According to CHGNet 0.3.0 (machine-learned potential), TaPO5 (C2/c, No. 15) (-2.4% (100) biaxial strain) has a strain energy E_s of 7.889 meV per atom and an average in-plane normal stress (+ tensile, − compressive) of -3.905 GPa.
According to GFN1-xTB (tight binding), cubic spinel Ga2ZnO4 (under uniaxial strain of +3% in the [111] direction) has a strain energy E_s of 3.948 meV per atom and a uniaxial stress σ (positive in tension) of 3.545 GPa.
According to CHGNet 0.3.0 (machine-learned potential), an isolated sheet of ordered Hf0.75Zr0.25Se2 (+1.5% equibiaxial in-plane strain) has a strain energy E_s of 1.795 meV per atom and an average in-plane stress (tensile positive) of 0.406 N/m.
At the PET-MAD-S 1.6 (machine-learned potential) level, rock-salt AlN (+0.8% (111) biaxial strain) shows a strain energy E_s of 1.966 meV per atom and an average in-plane normal stress (+ tensile, − compressive) of 4.842 GPa.